DFT results

We ran DFT (PBE) on ScB2C (space group Pbam, No. 55) and found that its net magnetization is 0.00 μB/atom.

When Sc3Si (scandium silicide) (space group Pm-3m, No. 221) is calculated with DFT (PBE), the volume is 20.1 Å³/atom.

When α-zirconium nitride iodide (space group Pmmn, No. 59) is calculated with DFT (r2SCAN), the net magnetization is 0.00 μB/atom.

We ran DFT (r2SCAN) on Sr2As2O3Se2 (space group C2, No. 5) and found that its enthalpy of formation is -1.79 eV per atom.